Calculated properties

compound; symmetry; functional; density of states N(E) averaged over approximately EF ± 0.2 eV [states/eV per atom]
orthorhombic TeTi₅; Cmmm, no. 65; MVS; 1.051